r²SCAN+rVV10 on rev-vdW-DF2 geometries run on bare α-Al2O3(1-102), ordered monolayer of the carboxylic acid C9H18O2 (R-COOH → RCOO* + H*, R = octyl, H* on a surface anion), 2.74 molecules per nm², 2 per cell (remark: this kind of calculation missed its lab check; such changes were mostly too negative) finished: change in work function on coating (the step in the vacuum level, with no band bending) = -0.99 eV
DFT (r2SCAN) run on amorphous In-Zn oxide (In:Zn = 5:1), In atom (bonded to 5 O; 2.91 Å from the defect) at interstitial H (charge -1; as H on metal; nearest metals In at 1.9 Å, In at 2.0 Å, In at 2.9 Å, In at 3.1 Å and In at 3.3 Å) (remark: not checked against measurements; a learned potential made the glass; usually not the lowest form at this charge; includes a lasting rearrangement of the glass; without the cell's charged background, about 0.2 eV higher per unit of positive charge; with the core hole its sign may differ) finished: initial-state In 1s binding-energy shift (relative to its element's mean in the defect-free film) = -0.18 eV, initial-state In 1s binding-energy shift (relative to the same atom without the defect) = 0.15 eV
LAK on r²SCAN geometries run on amorphous oxide of In and Zn in the atomic ratio 1:2, In atom (with a share of the trapped electrons; neighbours O at 2.09, 2.11 and 2.13 Å; nearest metal Zn at 2.74 Å; 1.59 Å from the defect) at an O vacancy (charge 0; the missing O was bonded to 2 In and 1 Zn; nearest metals In at 1.6 Å, Zn at 1.6 Å, In at 2.1 Å, Zn at 2.9 Å and Zn at 3.2 Å) (remark: such values missed their lab check, which had only other elements; a learned potential made the glass) finished: quadrupole coupling C_Q of ¹¹⁵In = -117 MHz, field-gradient asymmetry η = 0.34
LAK on r²SCAN geometries run on amorphous oxide of Ga and Zn in the atomic ratio 1:1, Ga atom (bonded to 4 O; 3.36 Å from the defect) at an O vacancy holding one H (charge +1; as H on metal; the missing O was bonded to 2 Ga and 1 Zn; nearest metals Ga at 1.8 Å, Zn at 2.1 Å, Ga at 2.8 Å, Zn at 2.9 Å and Ga at 3.2 Å) (remark: such values missed their lab check; a learned potential made the glass) finished: quadrupole coupling C_Q of ⁷¹Ga = -17.7 MHz
r²SCAN on HSE06 geometries run on β-trisilicon tetranitride in P63/m, no. 176, Ag-for-Si substitution, charge 0, spin 3/2, about Cs symmetry, nucleus: N with 2 Si at 1.71 Å and 1 Ag at 2.05 Å, 3.07 Å from the atom with the most spin finished: quadrupole coupling eQVzz/h of ¹⁴N = 2.28 MHz, net spin on the atom (in its Voronoi cell) = 0.457 electrons
DFT (r2SCAN) run on amorphous oxide of In and Zn in the atomic ratio 1:5, O atom (bonded to 4 Zn; 2.98 Å from the defect) at interstitial H (charge +1; as a hydroxyl; nearest metals Zn at 2.3 Å, Zn at 2.4 Å, Zn at 2.5 Å, Zn at 2.6 Å and Zn at 3.1 Å) (remark: such values missed their lab check; a learned potential made the glass) finished: quadrupole coupling C_Q of ¹⁷O = 2.63 MHz, field-gradient asymmetry η = 0.44
rev-vdW-DF2 run on InGaZnO4 (amorphous, surface OH: 6.9 nm⁻²), band of the Ga-O stretch of OH bonded to Ga and Mo (one mode per cell) at the reacting site before the step O-MoO2Cl* + H2O → O-MoO2(OH)* + HCl (earlier: MoO2Cl2 binds at O-H and loses Cl as HCl), 1.2 nm² per periodic cell (remark: not checked against measurements; one small patch, and a learned potential made the glass) finished: infrared intensity (per cell, field normal to the surface) = 19 km/mol
PBEsol on HSE06 geometries run on wurtzite gallium mononitride in P63mc, no. 186, defect pair of a Zn-for-Ga substitution and an interstitial F atom, charge -1, spin 1/2, about Cs symmetry, nucleus: Ga with 4 N at 1.95 to 1.96 Å, 2.68 Å from the atom with the most spin finished: quadrupole coupling eQVzz/h of ⁶⁹Ga = 4.79 MHz, net spin on the atom (in its Voronoi cell) = 0.001 electrons
rev-vdW-DF2 run on CH3N(CH3)NH(ads) → CH3N(CH2)NH(ads) + H(ads) on the Pt(111) surface (remark: this method missed its lab check; the barrier may be too low, as DFT didn't follow the whole path) finished: activation barrier from the adsorbed reactant = 0.94 eV
DFT (PBEsol) run on Ga migration along the N-terminated Cu(111)/TiN(111) coincidence interface, 4:3 lattice match, 30° rotation, strains of -2.4% and -2.4% in TiN (remark: the same calculation in r2SCAN missed its lab check; an idealized interface) finished: activation energy including any defect formation (along [-101]) = 1.12 eV, activation energy including any defect formation (along [1-21]) = 1.12 eV, activation energy in the easiest direction minus the bulk's = -0.85 eV, activation energy in the easiest direction minus the bulk's, plus the segregation energy = -0.85 eV
r²SCAN ΔSCF run on amorphous oxide of Ga and Zn in the atomic ratio 2:1, O atom (neighbours Ga at 1.86 Å (which has 4 O), Ga at 1.90 Å (3 O), Ga at 1.92 Å (4 O); 2.38 Å from the defect) at an O vacancy holding one H (charge +1; as H on metal; the missing O was bonded to 2 Ga and 2 Zn; nearest metals Ga at 1.7 Å, Ga at 2.2 Å, Zn at 2.5 Å, Zn at 2.5 Å and Zn at 2.9 Å) (remark: not checked against measurements; a learned potential made the glass; without the cell's charged background, about 0.2 eV higher per unit of positive charge) finished: core-level O 1s binding-energy shift (relative to its element's mean in the defect-free film) = 0.36 eV
r²SCAN ΔSCF run on beta-Ga2O3 in C2/m, In on Ga's site next to Zr on Ga's site, charge +1, on the Ga site with 6 O at 1.94 to 2.07 Å, atom: In with 6 O at 2.06 to 2.23 Å, part of the defect (remark: such values missed their lab check, which had only other elements) finished: core-level In 3d binding-energy shift (relative to In on Ga's site at charge 0) = 0.41 eV, initial-state part of the In 3d shift (relative to In on Ga's site at charge 0) = 0.42 eV, final-state (screening) part of the In 3d shift (relative to In on Ga's site at charge 0) = -0.01 eV
DFT (PBEsol) run on (2×2)-O/Ir(111), 0.25 ML in fcc hollow sites, band of the O-H stretch of weakly hydrogen-bonded OH bonded to two Ir (one mode per cell) at the reacting site after the step RuCp2 → C10H9Ru* + H* (RuCp2 dissociates at a C-H bond of a ring), 1.0 nm² per periodic cell (remark: the product may have lower forms) finished: mean length of the stretching bonds = 1.012 Å
r²SCAN with HSE06 band edges run on rhombohedral BaTiO3 in R3m, Nb on Ti's site, with the pure elements as reservoirs (remark: not checked against measurements) finished: formation energy with Fermi level in mid gap = -0.07 eV, most stable charge with Fermi level in mid gap = 1 e
rev-vdW-DF2 run on a parallel bilayer of GaSe-type InS on SnSe2 in AbC CaaC stacking, sites lettered from the bottom, anions in capitals, strained to a common lattice (remark: not checked against measurements; sensitive to the choice of valence shells) finished: energy relative to AbC AbbA stacking = 88.30 meV per unit cell, interlayer spacing between the facing atomic planes = 3.723 Å
r²SCAN+rVV10 run on one Zn adatom on adsorbate-free wurtzite ZnO(10-10) finished: distance to the nearest O atom (at the easiest hop's saddle) = 2.26 Å, height above the clean surface's outermost atom (at the easiest hop's saddle) = 1.25 Å, Bader charge (at the easiest hop's saddle) = 0.35 e, magnitude of its Hirshfeld spin moment (at the easiest hop's saddle) = 0.00 μB
HISS run on an N vacancy with added F near the interface of pseudomorphic Al0.25Ga0.75N on GaN(0001), 1.6 Å into the Al0.25Ga0.75N from interface 2, the N face, (000-1), of GaN against Al0.25Ga0.75N (remark: one site in one model; not checked against measurements) finished: passivation reaction energy (negative if exothermic) exchanging atoms with F2 molecules (Fermi level at mid-gap of GaN) = -5.03 eV, passivation reaction energy (negative if exothermic) from HF, releasing 1/2 H2 (Fermi level at mid-gap of GaN) = -1.99 eV
r²SCAN+rVV10 run on bare (0001) surface of hexagonal La2O3, band of the C-H stretch of CH3 bonded to N (the 2nd highest in wavenumber of 3 such; one mode per cell) at the reacting site after the step SiMe3(NMe2) → SiMe3* + NMe2*, 1.2 nm² per periodic cell (remark: not checked against measurements; the product may have lower forms) finished: infrared intensity (per cell, field normal to the surface) = 0.7 km/mol
PBE0-D3(BJ)//ωB97X-D3(BJ) run on gaseous Zr(NMe2)3(O2CH), name: tris(dimethylamido)(formato)zirconium (remark: not checked against measurements; the ion is at best metastable) finished: adiabatic electron affinity = -0.17 eV, anion vertical detachment energy = 0.28 eV
r²SCAN ΔSCF on r²SCAN+rVV10 geometries run on bare, unpassivated (-111) surface of the monoclinic polymorph of ZrO2, C atom (in C12H29N3Ta; bonded to N and 3 C) of reacted Ta(NtBu)(NEt2)3 (split into C12H29N3Ta (on O and Zr) and C4H10N (on Zr)), coverage = 0.56/nm2 (remark: its lab check passed, but had no case like this; other products may be lower) finished: core-level C 1s binding energy (from the vacuum level of the adsorbate-free surface, calibrated to one measured line) = 291.15 eV
PBE0-D3(BJ)/SMD//B3LYP-D4 run on the aqueous reaction Si(NH2)3(SiH3) + H2O2 → Si(NH2)3(OSiH3) + H2O, undissociated molecules at 1 mol/L in pure water, no explicit solvent (remark: checked against only a few measurements) finished: Gibbs energy of reaction at 25 °C = -519.9 kJ/mol
DFT (r2SCAN) run on BAs (F-43m) with Ge on 1.56% of the As sites (5.7×10²⁰ cm⁻³), periodic array of neutral dopants, at the undoped r2SCAN lattice, no spin-orbit coupling (remark: the same calculation in HSE06 missed its lab check) finished: calculated change in the band gap on doping (between the host-like band edges) = -0.052 eV
DFT (r2SCAN) run on amorphous In-Ga-Zn-O (In:Ga:Zn = 1:1:2), O atom (neighbours Ga at 1.86 Å (which has 4 O), In at 2.07 Å (6 O), In at 2.09 Å (5 O)), undefected host, quenched structure no. 8 (remark: not checked against measurements; a learned potential made the glass) finished: initial-state O 1s binding-energy shift (relative to its element's mean in the defect-free film) = 0.07 eV
HISS run on monoclinic hafnium(IV) oxide in P21/c, no. 14, defect pair of an Y-for-Hf substitution and an interstitial H atom, N↑ − N↓ equivalent to 1 μB at q = -1 and 0 μB at q = -2, higher-lying local minimum at q = -1 (remark: one charge is never the lowest (negative U); the pair isn't bound at some charges; such values missed their lab check) finished: relaxation energy (charge -1, from the geometry of charge -2) = 1.89 eV, Huang Rhys factor (charge -1, from the geometry of charge -2) = 56, effective phonon energy (charge -1, along the -1/-2 configuration coordinate) = 30 meV, relaxation energy (charge -2, from the geometry of charge -1) = 2.17 eV, Huang Rhys factor (charge -2, from the geometry of charge -1) = 53, effective phonon energy (charge -2, along the -1/-2 configuration coordinate) = 38 meV
rev-vdW-DF2 run on uncoated NiAl(110) substrate, ordered monolayer of the alcohol C12H26O (R-OH → RO* + ½ H2, R = dodecyl), molecular coverage 3.46 nm⁻², 2 per periodic cell finished: number of gauche bonds in the tails = 0 per cell, mean number of bonds to the surface = 2.5 per molecule, mean bond length from the molecule's O to the surface's Al = 1.95 Å, bond length from the molecule's O to the surface's Ni = 2.25 Å
harmonic transition-state theory on r²SCAN+rVV10//rev-vdW-DF2 run on dissociation of MoOBr* into MoBr* and O* on the Si-terminated Mo3Si(110) surface precovered with 17.7 Si atoms/nm², slab cell with a surface area of 1.35 nm² (remark: the same calculation in rev-vdW-DF2 missed its lab check on clean surfaces' barriers; the surface itself rearranges; the saddle has no imaginary mode on a rigid slab; the search may have missed a lower arrangement of the layer) finished: log10 of the forward rate constant in s⁻¹ (200 °C) = 4.9, log10 of the forward rate constant in s⁻¹ (300 °C) = 6.2, log10 of the forward rate constant in s⁻¹ (400 °C) = 7.2
PBEsol ΔSCF on r²SCAN+rVV10 geometries run on clean Pd(111) surface, surface Pd atom (bonded to 9 Pd, and to C of the adsorbate; 0.1 Å above the adsorbate-free surface's top heavy atom) beside reacted MgCp2 (split into C5H5Mg (on Pd) and C5H5 (on Pd)), coverage = 0.95/nm2 (remark: its lab check passed, but had no case like this; other products may be lower) finished: core-level Pd 3d5/2 binding energy (from the Fermi level, calibrated to one measured line) = 335.60 eV, core-level Pd 3d5/2 binding-energy shift (relative to the substrate's own line) = 0.52 eV
PBEsol on rescaled r²SCAN geometries run on CuAl2 in I4/mcm, W-O pair (W on Al's site and interstitial O), θ phase structure, 96-site supercell, 3.59 Å apart, sharing 1 host neighbour, O beside 4 Al (remark: not checked against measurements; the interaction reaches far, so further shells and periodic images may matter) finished: binding energy (positive if they attract) = 0.164 eV
PBEsol on r²SCAN+rVV10 geometries run on a shorted capacitor of wurtzite AlN (0001) between Pt(111) electrodes, 8 cation planes thick, fcc Pt strained to fit the film, single domain, with 1/3 O added for each outermost cation at its top interface, polarized away from the top interface (remark: not checked against measurements; an electrode reconstructed; an interface reacted) finished: out-of-plane electric field in the film (negative if it opposes the polarization) = 0.8 MV/cm
harmonic transition-state theory on r²SCAN+rVV10//rev-vdW-DF2 run on MoF5(ads) → MoF4(ads) + F(ads) on Mo(110) at a CH3 precoverage of 7.1 nm⁻², slab cell with a surface area of 1.12 nm² (remark: the same calculation in rev-vdW-DF2 missed its lab check on clean surfaces' barriers; the barrier may be too high, as the path starts above the reactants' lowest state; may be too fast, as any rise to the separated fragments isn't counted) finished: log10 of the reaction probability per collision from the gas (300 °C, if the layer doesn't block it) = 0.0
r²SCAN molecular dynamics run on initially bare Al(111), then modified (added O: 7.3 per nm²), recoil ejection of AlO from the surface, kick along the outward normal to the group AlO as a whole with ligands that it shared with its neighbours, which has 8 Al-Al, 1 Al-O and 2 O-Al bonds to the surface and whose Al lies 0.70 Å below the highest atom, 0.83 nm² cell at 0 K, one trajectory after a recoil of 11.66 eV, the departing fragment being the kicked atoms with any ligands that hung on them, less any that have broken away finished: force pulling the departing fragment back (at 7.49 fs) = 2.96 eV/Å, force pulling the departing fragment back (at 15.02 fs) = 3.25 eV/Å, force pulling the departing fragment back (at 22.64 fs) = 3.57 eV/Å, force pulling the departing fragment back (at 32.08 fs) = 3.32 eV/Å, force pulling the departing fragment back (at 43.81 fs) = 2.78 eV/Å, force pulling the departing fragment back (at 56.53 fs) = 2.73 eV/Å
DFT (r2SCAN) run on 4H-SiC in P63mc, Al on Si's site next to Sc on Si's site, in its lowest form at each charge (remark: not checked against measurements) finished: relaxation volume (charge -1, Fermi level at the valence band top) = 12.7 Å³, relaxation volume (charge -1, Fermi level at the conduction band bottom) = 12.4 Å³, slope of the formation energy with tensile biaxial strain in the (001) plane (charge -1, Fermi level at the valence band top) = -363 meV/%, slope of the formation energy with tensile strain under uniaxial stress along [100] (charge -1, Fermi level at the valence band top, minimum over orientations) = -151 meV/%, slope of the formation energy with tensile strain under uniaxial stress along [100] (charge -1, Fermi level at the valence band top, maximum over orientations) = -142 meV/%